## gas-phase reaction Mg(guan)2 → Mg(guan) + guan, guan: N,N'-diisopropyl-2-dimethylamidoguanidinato
a collision-limit estimate on r2SCAN-D4//PBE0-D3(BJ) results
remark: not checked against measurements
log10 k∞ (s⁻¹), upper bound, 200 °C: -24.3
log10 k∞ (s⁻¹), upper bound, 300 °C: -16.3
log10 k∞ (s⁻¹), upper bound, 400 °C: -10.6

## the gas-phase reaction AsCl2(OEt) → AsCl2 + OEt
a collision-limit estimate on CCSD(T)//PBE0-D3(BJ) results
remark: not checked against measurements
log10 k∞ (s⁻¹), upper bound, 200 °C: -14.9
log10 k∞ (s⁻¹), upper bound, 300 °C: -8.8
log10 k∞ (s⁻¹), upper bound, 400 °C: -4.6

## gas-phase reaction AsH2 → AsH + H
a collision-limit estimate on CCSD(T)//PBE0-D3(BJ) results
remark: not checked against measurements
log10 k∞ (s⁻¹), upper bound, 200 °C: -16.0
log10 k∞ (s⁻¹), upper bound, 300 °C: -10.5
log10 k∞ (s⁻¹), upper bound, 400 °C: -6.6

## gas-phase reaction [InCl2I]2 → 2 InCl2I
a collision-limit estimate on CCSD(T)//PBE0-D3(BJ) results
remark: not checked against measurements
log10 k∞ (s⁻¹), upper bound, 200 °C: 5.4
log10 k∞ (s⁻¹), upper bound, 300 °C: 7.8
log10 k∞ (s⁻¹), upper bound, 400 °C: 9.5

## gas-phase reaction TiH(OMe)3 → Ti(OMe)3 + H
a collision-limit estimate on ωB97M-V//PBE0-D3(BJ) results
remark: not checked against measurements
log10 k∞ (s⁻¹), upper bound, 200 °C: -8.5
log10 k∞ (s⁻¹), upper bound, 300 °C: -3.8
log10 k∞ (s⁻¹), upper bound, 400 °C: -0.5

## gas-phase reaction AlCpCl2 → AlCpCl + Cl
a collision-limit estimate on CCSD(T)//PBE0-D3(BJ) results
remark: not checked against measurements
log10 k∞ (s⁻¹), upper bound, 200 °C: -34.7
log10 k∞ (s⁻¹), upper bound, 300 °C: -25.7
log10 k∞ (s⁻¹), upper bound, 400 °C: -19.4

## gas-phase reaction CuCp2 → CuCp + Cp
a collision-limit estimate on r2SCAN-D4//PBE0-D3(BJ) results
remark: not checked against measurements
log10 k∞ (s⁻¹), upper bound, 200 °C: -8.3
log10 k∞ (s⁻¹), upper bound, 300 °C: -3.7
log10 k∞ (s⁻¹), upper bound, 400 °C: -0.4

## gas-phase reaction LuMe3 → LuMe2 + Me
a collision-limit estimate on CCSD(T)//PBE0-D3(BJ) results
remark: not checked against measurements
log10 k∞ (s⁻¹), upper bound, 200 °C: -12.9
log10 k∞ (s⁻¹), upper bound, 300 °C: -7.5
log10 k∞ (s⁻¹), upper bound, 400 °C: -3.8

## gas-phase reaction [Hf(SH)4]2 → 2 Hf(SH)4
a collision-limit estimate on r2SCAN-D4//PBE0-D3(BJ) results
remark: not checked against measurements
log10 k∞ (s⁻¹), upper bound, 200 °C: 7.7
log10 k∞ (s⁻¹), upper bound, 300 °C: 9.9
log10 k∞ (s⁻¹), upper bound, 400 °C: 11.5

## gas-phase reaction SiMe3(NHSiMe3) → SiMe3 + NHSiMe3
a collision-limit estimate on ωB97M(2)//PBE0-D3(BJ) results
remark: not checked against measurements
log10 k∞ (s⁻¹), upper bound, 200 °C: -33.6
log10 k∞ (s⁻¹), upper bound, 300 °C: -24.2
log10 k∞ (s⁻¹), upper bound, 400 °C: -17.6

## the gas-phase reaction NI → N + I
a collision-limit estimate on CCSD(T)//PBE0-D3(BJ) results
remark: not checked against measurements
log10 k∞ (s⁻¹), upper bound, 200 °C: -1.5
log10 k∞ (s⁻¹), upper bound, 300 °C: 1.3
log10 k∞ (s⁻¹), upper bound, 400 °C: 3.3

## gas-phase reaction [CoCl2]2 → 2 CoCl2
a collision-limit estimate on r2SCAN-D4//PBE0-D3(BJ) results
remark: not checked against measurements; a ground state's spin is unsure
log10 k∞ (s⁻¹), upper bound, 200 °C: 3.1
log10 k∞ (s⁻¹), upper bound, 300 °C: 5.6
log10 k∞ (s⁻¹), upper bound, 400 °C: 7.4